First-principles data

At the r2SCAN level, GdFeO3-type NaPaO3 shows a compression modulus of 88 GPa.

At the r2SCAN level, ZrSnO4 in P2/c shows a compression modulus of 183 GPa.

At the r2SCAN level, Ca2Pd3O5 in P4_2/nmc, tetragonal shows a compression modulus of 146 GPa.

At the r2SCAN level, BaFeNiCuGe2 in P-6m2, hexagonal shows a compression modulus of 83 GPa.

At the r2SCAN level, RbHf2N3 in P-3m1, trigonal shows a compression modulus of 142 GPa.

According to r2SCAN, Fe6Ga2Al in C2/m, monoclinic has a compression modulus of 156 GPa.

At the r2SCAN level, Mn3FeCo4Sb2 in I4/mmm, tetragonal shows a compression modulus of 112 GPa.

According to r2SCAN, CdZnInAlAs2S2 in P2_1, monoclinic has a compression modulus of 65 GPa.

At the r2SCAN level, NaCaSb in F-43m, cubic shows a compression modulus of 30 GPa.

At the r2SCAN level, ZrCu4Cd in F-43m, cubic shows a compression modulus of 142 GPa.

According to r2SCAN+rVV10, ordered Mg0.25Zn0.75O in Pmn2_1, orthorhombic has a compression modulus of 146 GPa.

According to LDA, CsRbMo3Tc3Sb3Se3 in P2_1/m, monoclinic has a compression modulus of 35 GPa.

According to r2SCAN, TiNiPd2 in P6_3/mmc, hexagonal has a compression modulus of 199 GPa.

At the r2SCAN level, Ir2TlAs2 in I4/mmm, tetragonal shows a compression modulus of 68 GPa.

At the r2SCAN level, InAs3O9 in P2_1/c, monoclinic shows a compression modulus of 20 GPa.

At the r2SCAN level, WAl2C3 in Cmc2_1, orthorhombic shows a compression modulus of 176 GPa.